Calculated properties

cubic spinel cobalt ferrite, start: r²SCAN+U by spin-polarised G0W0 from r2SCAN+U (with r2SCAN+U's spin-orbit coupling added) -> margin from the conduction edge up to the lowest empty d level by G0W0 from r2SCAN+U with spin-orbit coupling 0.00 eV